| Compound | Symmetry | Case | Functional | Remark | Result |
|---|---|---|---|---|---|
| adatom–rest-atom Si(111)(2×2) dosed from the pristine state to 5.9 adsorbed HCl per nm² | - | removal of one surface atom as SiCl2(g), 1.53 nm^2 surface supercell | r2SCAN+rVV10 | not checked against measurements; a rebuilt layer, which a real surface needn't reach; an upper bound | removal energy of the most easily removed site found, with surface species providing any ligands 2.06 eV |
| GaN | - | Li–Cd complex (Li_i–Cd_Ga), charge 0, atom: Cd with 4 N at 2.13 to 2.25 Å and 1 Li at 2.40 Å, part of the defect | r2SCAN | - | ground-state Bader charge of Cd 0.95 e |
| hydrolysis of the Ti–O bond in the TiO2 cluster model TiF3-OTi(OH)3 by H2O in aqueous solution | - | +3 explicit H2O, pure H2O, hydrolysis | LC-ωPBE-D3(BJ)/SMD//B3LYP-D4 | this method missed its lab check; includes the metal's uptake of water; the metal may hold too few waters; forms with a further bridge, which can be much lower, were left out | G(reactant complex) − G(separated reactants) at 25 °C -38.2 kJ mol⁻¹; relative Gibbs free energy of the Ti–O cleavage TS at 25 °C (separated reactants = 0) 9.2 kJ mol⁻¹; relative free energy of the product complex (PC) at 25 °C, with the sum of the isolated reactants set to zero -6.5 kJ mol⁻¹ |
| amorphous In-Ga-Zn-O (In:Ga:Zn = 2:1:1) | - | In atom (neighbours O at 2.09, 2.12 and 2.17 Å; H at 1.91 Å; nearest metal Ga at 3.17 Å; 1.71 Å from the defect) with the most spin in its sphere at an O vacancy holding one H (charge 0; as H on metal; the missing O was bonded to 2 In and 1 Ga; nearest metals In at 1.7 Å, Ga at 2.0 Å, In at 2.2 Å, Zn at 3.8 Å and In at 3.9 Å) | LAK on r2SCAN geometries | not checked against measurements; a learned potential made the glass; it may ionize in a larger cell; the isotropic part lacks core polarization; this form is never the stable one in HSE06 | A_iso(¹¹⁵In) 2306 MHz; principal hyperfine parameter Aii of ¹¹⁵In (smallest in magnitude) 2233 MHz; ¹¹⁵In A-tensor principal value (middle by absolute value) 2244 MHz; strongest principal hyperfine coupling to the indium-115 nucleus 2442 MHz |
| interstitial C near the interface of Al2O3 on 4H-SiC(0001) | - | 1.7 Å into the amorphous Al2O3 from interface 2, the C face, (000-1), of 4H-SiC against Al2O3, bonded to 1 Al + 2 O at charge 0, bonded to 2 Al + 1 O at charge -4 | HSE06 | one site in one model; involves a charge that breaks a bond of the interface's own; the defect moves or rebonds away from this site | total spin moment in charge state -2 0.00 μB; shortest bond length of the C atom, to O, charge state -2 1.255 Å; net atomic charge on the C atom from IAO population analysis, charge state -2 0.29 e |
| reaction ZrBr4* + Si* → ZrBr3* + SiBr* on Si-terminated ZrSi2(021) (axes c < a < b) | - | - | harmonic transition-state theory on optB88-vdW//rev-vdW-DF2 | the same calculation in rev-vdW-DF2 missed its lab check on barriers; the saddle has no imaginary mode on a rigid slab | log10 k_fwd (s⁻¹ per site, unit coverages) at 200 °C 9.3; log10 k_fwd (s⁻¹ per site, unit coverages) at 300 °C 9.8; log10 k_fwd (s⁻¹ per site, unit coverages) at 400 °C 10.2; lg(k_rev/s⁻¹) at 300 °C, site-normalised, unit coverages 7.2 |
| Si dangling bond (backed by three Si) with N in place of the Si near the interface of SiO2 on Si0.75Ge0.25(001) strained to Si | - | z = 0.8 Å into Si0.75Ge0.25, with z = 0 at interface 2 | r2SCAN | one site in one model; not checked against measurements | passivation reaction energy (negative if exothermic) exchanging atoms with N2 molecules and Si (Fermi level at mid-gap of Si0.75Ge0.25) -0.39 eV |
| cubic Al4Sb3As | P-43m | Se at the Sb position (SeSb), alloy with an ordered atomic arrangement | HSE06 | this method missed its lab check | maximum stable charge state, q_max 1 e; lowest thermodynamically stable charge state 0.00 e |
| OH-terminated α-cristobalite SiO2(101) with 4.9 single Si-OH groups per nm² | - | band of the antisymmetric deformation of CH3 bonded to C (mixed with the scissor of CH2 bonded to C and N; 2 modes per cell) at the reacting site before the step O-Hf(NEtMe)(OH)2* + H2O → O-Hf(OH)3* + HNEtMe (earlier: Hf(NEtMe)4 binds at O-H and loses NEtMe as HNEtMe, then H2O replaces the grafted group's NEtMe with OH, releasing HNEtMe (twice)), supercell cross-section 1.6 nm² | r2SCAN+rVV10 | - | contribution of the assigned motion to the band 65 % |
| exchange reaction RuHF4(g) + SiH4(g) → RuH2F3(g) + SiH3F(g) | - | - | r2SCAN-D4//ωB97X-D3(BJ) | not checked against measurements; a species has a lower, rearranged form; a species is a high-lying doublet, not what would really form | 298 K reaction enthalpy 11.6 kJ mol⁻¹ |
| oxidation of SiF3–Ge(GeH3)3 (SiGe model cluster) at the Si–Ge bond by CH3COOOH(aq) | - | multistep oxidation in 1 M etchant with 3 extra explicit solvent waters | B3LYP-D4/C-PCM | this method missed its lab check; ωB97M-V's barriers for Ge and SiGe are far above those from measured etch rates | increase in Gibbs energy at 25 °C across the pair of points setting the barrier in ωB97M-V 60.1 kJ mol⁻¹ |
| β-Si3N4(0001) with NH2 and NH coverages of 6.0 and 6.0 nm⁻² | - | etch step (*N)2SiF2 + CHF3(g) → (*N)SiF3 + *N(CHF2) (CHF3 breaking the Si-N back bond; once the site has reacted with 1 HF; the site also has a dative bond to *NH2), supercell cross-section 1.50 nm² | r2SCAN+rVV10 | - | energy of the highest occupied state of the initial slab, referenced to vacuum -4.59 eV; LUMO level of the slab before the etch step (E_vac = 0) -0.72 eV; difference in outward supercell dipole between the transition state and the starting surface (TS minus surface) 0.00 e Å |
| Pd_3 on clean rutile TiO2(110) | - | most favorable stacked or standing-up configuration | r2SCAN+rVV10 | depends on the slab's thickness | shortest Pd-Pd bond length in the cluster 2.46 Å; minimum distance to surface O atoms 2.21 Å; cluster charge by Bader (QTAIM) partitioning 0.35 e; net spin magnetisation of the cluster by Hirshfeld partitioning 0.0 μB; cluster/support interaction energy with the isolated cluster kept at its adsorbed geometry (positive for attraction) 3.19 eV |
| α-Al2O3 | - | Nb at the Al position (NbAl), net charge 0, spin quantum number 1, approx. C3 local symmetry | PBEsol on HSE06 geometries | - | integrated spin density summed over all Al sites 0.07 electrons; integrated spin density summed over all Nb sites 1.44 electrons; integrated spin density summed over all O sites 0.49 electrons |
| a-InZnO (In:Zn = 1:1) | - | O atom (bonded to 1 In and 3 Zn at 1.86 to 2.09 Å), pristine structure from quench run 6 | r2SCAN | such values missed their lab check; a learned potential made the glass | ¹⁷O quadrupolar coupling constant C_Q 1.36 MHz; quadrupolar asymmetry parameter ηQ 0.51 |
| amorphous In3GaZn2O8 with an amorphous Al2O3 overlayer | - | In atom (bonded to 5 O at 2.08 to 2.24 Å; 2.5 Å from the defect's centre; 7.0 Å into the amorphous In3GaZn2O8 from the other interface) at an O vacancy with added 2 H (charge +4; 6.8 Å into the amorphous In3GaZn2O8 from the interface) in a stack | HSE06 ΔSCF | atoms' shifts narrowly missed their lab check; one small model of the interface; includes a wider rearrangement of the stack; an unsure alignment; the passivant doesn't stay bonded at the defect; the defect has rebonded away from its first site | indium 3d binding energy minus its average over the interior of the amorphous In3GaZn2O8 lacking the defect 1.04 eV |